Simulation summary

When Co2Ni5Ir (I4/mmm) is calculated with PBEsol, the ΔEf is 0.03 eV per atom.
We ran LDA on Hf3UN4 (Pm-3m) and found that its longitudinal sound speed in the polycrystalline material is 5.981 km s⁻¹, its isotropic aggregate VS is 3.442 km s⁻¹ and its θD from elastic constants is 500.0 K.
We ran HISS on the (010) surface of NbVO5 (P21/m) (7.4 Å film) and found that its calculated minimum direct band gap is 4.314 eV.
We ran r²SCAN on a tungsten-for-zinc substitution in LiNbO3-type ZnSnO3 (substituted fraction x = 1/8) (remark: doubtful: the moment doesn't fit the electron count, so bands are partly filled on this k-mesh) and found that its total magnetic moment per cell is 3.006 μB and its highest spin moment of any atom is 1.616 μB.